Calculated properties

amorphous phase of In-Ga-Zn-O with 1:3:2 cation stoichiometry, Ga atom (bonded to 4 O; 3.66 Å from the defect) at an O vacancy (charge +2; the missing O was bonded to 2 Ga and 1 Zn; nearest metals Ga at 1.9 Å, Zn at 2.6 Å, Ga at 2.6 Å, Ga at 3.3 Å and Zn at 3.4 Å) / HSE06 on r2SCAN geometries (remark: such values missed their lab check; a learned potential made the glass) / ⁷¹Ga NMR quadrupolar coupling parameter C_Q -24.0 MHz